First-principles data

| Crystal | Functional | E − E_initial [eV] |
|---|---|---|
| Si: the Si(001) surface with 1 Cl, 1 P, 1 Si and 2 H added, structure 748ef0 | r²SCAN | -4.54 |
| Ge: germanium with 2 O added and 1 Ge removed, in charge state −2, structure f4db82 | PBEsol | 0.12 |
| GaN defect structure 05411b (atoms added: 1 In, 2 N and 1 Si, atoms removed: 2 Ga, charge: +1) | PBEsol | -1.31 |
| HfO2: the (−111) surface of monoclinic HfO2 with 4 H added and 1 O removed, structure 6812c3 | r²SCAN | -2.31 |
| SiC: 4H-SiC with 3 C added, in charge state +1, structure 4235ee | PBEsol | -1.16 |
| GaAs: GaAs with 2 N and 1 O added, and 1 As removed, in charge state +1, structure 05879f | PBEsol | -0.98 |
| SiO2: α-quartz with 2 F and 2 H added, and 1 O removed, in charge state +2, structure 11c515 | r²SCAN | -1.29 |
| Al2O3: α-Al2O3 with 1 F and 2 O added, in charge state −1, structure eea4b2 | r²SCAN | -0.11 |